Calculated properties

When the aqueous cleavage of the Si-O bond of Si(OH)3-OSiH3 (a cluster model of SiO2) by water (helped by ethylenediamine) (3 further explicit waters, etchant at 1 mol/L, associative path) is calculated with ωB97M-V/C-PCM//B3LYP-D4 (remark: this method missed its lab check; the change with temperature is unreliable), the lg(k/s⁻¹) per bond from Eyring theory at 80 °C and c(etchant) = 1 mol/L is 3.2.
When an O atom (neighbours Zn at 1.91 Å (which has 4 O), Zn at 2.04 Å (4 O), In at 2.18 Å (6 O), In at 2.25 Å (5 O)) in low-density amorphous structure of InGaZnO4 at 5.53 grams per cubic centimetre (defect-free, quenched sample 1) is calculated with HSE06 ΔSCF on r²SCAN geometries (remark: not checked against measurements; a learned potential made the glass), the XPS chemical shift ΔE_b of the O 1s level relative to its mean in the defect-free film is -0.35 eV.
We ran r²SCAN + dilute-defect thermodynamics on a lutetium self-interstitial in intermetallic Al3Lu (Pm-3m, No. 221) (having pushed one Al off its site) (remark: not checked against measurements) and found that its low-T effective defect formation energy, E_f^eff, for the on-stoichiometry crystal is 3.99 eV.
We ran CCSD(T)//ωB97X-D3(BJ) on the electron-attachment-induced fragmentation of vapor-phase TaOBr into TaO⁻ and neutral Br (remark: not checked against measurements; a ground state's spin is unsure) and found that its 0 K thermochemical limit for the reaction is 2.66 eV.
When a 180° ferroelectric domain wall lying in the (11-20) plane of wurtzite LiI (the armchair inversion boundary, at +3% biaxial strain across the polar axis) is calculated with r²SCAN+rVV10 (remark: not checked against measurements; small changes of the gap are unreliable), the calculated band gap (of a single domain, on the supercell's k-mesh) is 4.79 eV, the calculated band gap (with the walls, on the supercell's k-mesh) is 4.77 eV, the valence band edge relative to the single-domain value is 0.02 eV and the CBM relative to the single-domain CBM is 0.00 eV.
We ran r²SCAN+rVV10 on (001)-oriented polar orthorhombic Hf0.5Zr0.5O2 (space group Pca2_1) between short-circuited (110)-oriented tungsten electrodes (8 cation planes thick, ordered alloy, bcc W strained to fit the film, abrupt single-domain model, polarization counted from cubic fluorite, with Ta in place of all the outermost cations and 1/2 O added for each outermost cation at its top interface, polarized away from the top interface, planes counted from the interface that the polarization points away from) (remark: not checked against measurements) and found that its N(E_F) in cation plane 1 is 0.16 per eV per cation, its N(E_F) in cation plane 2 is 0.0066 per eV per cation, its N(E_F) in cation plane 3 is 0.00024 per eV per cation, its N(E_F) in cation plane 4 is 2e-05 per eV per cation, its N(E_F) in cation plane 5 is 5.6e-05 per eV per cation and its N(E_F) in cation plane 6 is 0.00067 per eV per cation.
When a free-standing (110) slab, 0.64 nm thick, of intermetallic IrAl (Pm-3m, No. 221) (3 atomic layers, with 7.9 F atoms/nm² adsorbed in an ordered layer on the top face, 300 K, current along [001]) is calculated with r2SCAN (remark: not checked against measurements), the ballistic conductance per unit width at E − E_F = -0.2 eV is 6.83 G₀/nm, the ballistic conductance per unit width at E − E_F = -0.1 eV is 7.18 G₀/nm, the ballistic conductance per unit width at E − E_F = +0.1 eV is 6.55 G₀/nm and the ballistic conductance per unit width at E − E_F = +0.2 eV is 6.32 G₀/nm.
We ran scalar-relativistic r²SCAN on the Mn–Pd pair (neutral atoms, isolated) (lowest electronic state found, positive if the Pd end is positive) and found that its permanent dipole moment (PDM) at R = 2 Å is -0.83 D.
We ran a collision-limit estimate on CCSD(T)//PBE0-D3(BJ) on the gas-phase reaction In(iBu)3 → In(iBu)2 + iBu (remark: not checked against measurements) and found that its log₁₀ of the upper-bound high-pressure-limit rate coefficient in s⁻¹ at 200 °C is -7.4, its log₁₀ of the upper-bound high-pressure-limit rate coefficient in s⁻¹ at 300 °C is -2.4 and its log₁₀ of the upper-bound high-pressure-limit rate coefficient in s⁻¹ at 400 °C is 1.1.
We ran rev-vdW-DF2 on surface decomposition of CNH2* to CNH* + H* on the Al termination of θ-CuAl2(001) (remark: not checked against measurements) and found that its reaction energy E_rxn, non-interacting separate adsorbates is 0.07 eV.
When an O atom (bonded to 3 Ga at 1.81 to 1.93 Å) (the lower in coupling of 2 such) in non-crystalline In-Ga oxide of metal composition In:Ga = 1:5 (defect-free, quenched sample 2) is calculated with r2SCAN (remark: such values missed their lab check; a learned potential made the glass), the C_Q (e²qQ/h) of ¹⁷O is 3.92 MHz and the η (EFG) is 0.68.
We ran LAK on r²SCAN geometries on an O atom (bonded to 4 In; 2.84 Å from the defect) at interstitial H (charge -1; as H on metal; nearest metals In at 1.8 Å, In at 2.0 Å, In at 3.1 Å, In at 3.4 Å and In at 3.4 Å) in amorphous In2O3 (remark: such values missed their lab check; a learned potential made the glass; usually not the lowest form at this charge; includes a lasting rearrangement of the glass) and found that its C_Q (e²qQ/h) of ¹⁷O is -0.72 MHz.